First-principles data

Crystal & Case & Theory & Remark & In 3d5/2 core-level shift with respect to the substrate line [eV] & Initial-state term of ΔEB(In 3d5/2) relative to the substrate line [eV] & Final-state contribution to the In 3d5/2 core-level shift relative to the substrate peak [eV] \\
\hline
clean bixbyite In₂O₃(111) surface & surface In atom (bonded to 5 O, and to Br of the adsorbate; 0.9 Å below the adsorbate-free surface's top heavy atom; one of 2 alike) beside reacted HBr (split into Br (on In) and H (on O)), surface coverage 0.56 nm⁻² & r²SCAN ΔSCF on r²SCAN+rVV10 geometries & its lab check passed, but had no case like this; other products may be lower & 0.24 & 0.14 & 0.10 \\